Sb3SiTi5 [P6_3/mcm] by r²SCAN → G 77.8 GPa, tensile modulus 193 GPa, Poisson's coefficient ν 0.24, ρ_calc 6.61 g/cc, bulk modulus −V(∂P/∂V) 125 GPa, elastic anisotropy index Aᵁ 0.04
MnNiPdPt [Pmmm] by r²SCAN → G 82.7 GPa, tensile modulus 216 GPa, Poisson's coefficient ν 0.30, ρ_calc 12.5 g/cc, bulk modulus −V(∂P/∂V) 183 GPa, elastic anisotropy index Aᵁ 1.0
AsC2Hf4Te [P-6m2] by r²SCAN → G 114 GPa, tensile modulus 277 GPa, Poisson's coefficient ν 0.22, ρ_calc 11.7 g/cc, bulk modulus −V(∂P/∂V) 165 GPa, elastic anisotropy index Aᵁ 0.12
AgCu3 [Pmmm] by r²SCAN → G 38.7 GPa, tensile modulus 106 GPa, Poisson's coefficient ν 0.37, ρ_calc 9.56 g/cc, bulk modulus −V(∂P/∂V) 141 GPa, elastic anisotropy index Aᵁ 5.2